{"formula": "(010)-oriented CuCoTi2 surface", "sg": "P2_1/m", "case": "7.5 Å film", "xc": "DFT-r2SCAN", "work function Φ [eV]": 3.7}
{"formula": "(0001)-oriented 2H-Ag surface", "case": "7.1 Å film", "xc": "vdW-DF-C09", "remark": "doubtful", "DOS near EF (about ±0.2 eV) [states/eV per atom]": 0.291}
{"formula": "Al6TaTi", "sg": "P4/mmm", "case": "V_Al^{×} center (next to 8 Al and 4 Ti), 32-atom cell, from the pure elements", "xc": "LAK", "remark": "doubtful: it includes the strain energy of another functional's geometry", "energy of formation [eV]": 2.4}
{"formula": "Ti2Al5", "sg": "R-3m", "case": "neutral Al vacancy (site 3 of 3), 28-atom cell, Ti-rich", "xc": "optB88-vdW", "remark": "doubtful: it includes the strain energy of another functional's geometry", "energy of formation [eV]": 0.4}